Simulation summary

Formula; System; Theory; Remark; Decadic logarithm of the uptake rate ratio r(Cu(111))/r(Ta2O5) at 150 °C; Decadic logarithm of the uptake rate ratio r(Cu(111))/r(Ta2O5) at 250 °C
bare Cu(111) versus amorphous Ta2O5 with 4.7 OH per nm²; initial uptake of tetrakis(tert-butoxo)hafnium with no inhibitor, precursor at 10 Pa; transition-state theory on r2SCAN+rVV10 (no better than guessing on published processes); "this method missed its lab check on sticking probabilities; first steps on ideal surfaces, not a film's selectivity; one patch of a glass that a learned potential made; the slab has a lower form; this approach missed its lab check on selectivity; uptake on Ta2O5 may be too high"; 0.0; -1.0